Simulation summary

* GeSe2O6 [P21/c]: MACE-MPA-0 (machine-learned potential) average volume per atom 14.9 Å3/atom
* W3PtS5Se3 [P3m1]: GFN1-xTB (tight binding) average volume per atom 17.3 Å3/atom
* H₂NaO₃PTe [Cm, No. 8]: PBEsol average volume per atom 15.0 Å3/atom
* Sn3N4 [P31c]: PET-MAD-S 1.6 (machine-learned potential) average volume per atom 17.0 Å3/atom